First-principles data

* TaRh [P4/mmm], (101) surface, 18.2 Å film: DFT-LDA DOS within ~0.2 eV of EF 0.773 states/eV per atom
* L12 VRh3, (311) facet, 6.8 Å film: r2SCAN+D3(BJ) DOS within ~0.2 eV of EF 1.061 states/eV per atom
* Pt3Ni [R-3m], (11-20) surface, 6.8 Å film: r²SCAN (remark: doubtful) DOS within ~0.2 eV of EF 0.941 states/eV per atom
* Rh2CoAl3 [P4/mmm]: vdW-DF2 DOS within ~0.2 eV of EF 0.297 states/eV per atom, spin polarization near the Fermi level 20.09 %, largest atomic spin magnetic moment 0.324 μB
* BaVN3 [Cmcm], (100) facet, 4.2 Å film: GGA-PBEsol (remark: doubtful: the average over energy may be far from the value at the Fermi level itself, and can even change the other way) DOS within ~0.2 eV of EF 0.328 states/eV per atom
* β-W, (311) facet, 5.9 Å film: r²SCAN DOS within ~0.2 eV of EF 0.847 states/eV per atom
* Ta2Mo3 [P4/mmm], (101) surface, 12.5 Å film: r²SCAN DOS within ~0.2 eV of EF 0.770 states/eV per atom
* Ra2AuO3, slab model of the (001) surface, about 13 Å thick (on the ordered crystal's own axes), with Sr for the outermost Ra: HSE DOS within ~0.2 eV of EF 0.058 states/eV per atom